Compound	Symmetry	System	Functional	Result
rhombohedral Cs2LiLuCl6	R-3m	-	DFT (LDA)	hole mass (harmonic mean over directions) 1.722 m_e
orthorhombic Al2ZrO5	Cmcm	+3% biaxial strain in the (001) plane, other dimensions held	DFT (r2SCAN)	hole mass (harmonic mean over directions) 1.114 m_e; energy relative to the unstrained cell 26.15 meV/atom; mean in-plane stress, positive in tension 11.74 GPa